First-principles data

akimotoite (MgSiO3) (R-3), Cd substituting for Si, 1 in 8 by LC-ωPBE (remark: doubtful) => calculated widest gap near the Fermi level 6.488 eV [expt.: undoped MgSiO3 (enstatite, Pbca): band gap 8.8 eV (300 K, normal-incidence specular reflectance)]
Cs₂RbKCd₄Sb₂As₂ (P1, No. 1) by HSE06 => calculated band gap 0.56 eV